Calculated properties

Formula	Symmetry	Functional	Result
MgCuLiF₆	P4₂nm, #102	DFT (r2SCAN)	mean Bader charge on lithium atoms 0.92 e; mean Bader charge on copper atoms 1.78 e; mean Bader charge on magnesium atoms 1.80 e; mean Bader charge on fluorine atoms -0.75 e
Zr₆SrO₂F₂₂	P6₃mc, #186	DFT (r2SCAN)	formation energy -4.06 eV atom⁻¹
SrYMg2	P4/mmm	DFT (r2SCAN)	ε′(633 nm) -3.6; imaginary relative permittivity (2nk) at 633 nm 9.5
VNbSe₄	P6̄m2, #187	hybrid DFT (HSE06)	calculated electronic band gap 0.00 eV